Simulation summary

GGA-PBE predicts that a 2D sheet of ordered Hf0.5Ti0.5Se2 has a lattice constant a of 3.661 angstrom, a cell length b of 6.340 angstrom, an average nearest-neighbor distance of 2.604 angstrom, a thickness excluding van der Waals radii of 3.166 angstrom and a mean bond length at the Se site for 3-fold coordination of 2.628 angstrom.
DFT-LDA predicts that the point defect Mo(Hf) in Ta2Hf2CN3 [P-6m2, hexagonal] (1 out of 8) (remark: doubtful: it includes the strain energy of another functional's geometry) has a substitution energy E_sub of 2.78 eV.
r2SCAN+D4 gives the neutral point defect V(O) in alpha-lithium aluminium oxide [R-3m, rhombohedral] (in-plane biaxial strain of -0.75%, (0001) orientation (pseudocubic {111}), 28-atom simulation cell, elemental phases as reference) (remark: doubtful: it includes the strain energy of another functional's geometry) a defect formation enthalpy ΔH_f of 7.58 eV.
r²SCAN predicts that SnGeSi6O16 [C2] has a volume of 14.9 Å³/atom.
DFT-LDA gives the (11-20) face of CuPt-ordered GaAs0.5Sb0.5 [R3m, rhombohedral] (film 4.2 angstroms in thickness) an ionization energy of 5.14 eV.
r²SCAN predicts that the (110) face of iridium (Ir) (film 4.1 angstroms in thickness) has a surface energy γ of 3.05 J m⁻².
GGA-PBE predicts that the (11-20) face of LiBSe2 [P3m1, trigonal] (film 3.5 angstroms in thickness) has an electron affinity (EA) of 3.32 eV.
DFT-LDA predicts that ZrFe6Si5Ge [P-6m2, hexagonal] (remark: not the ground state) has a calculated electronic band gap of 0.00 eV.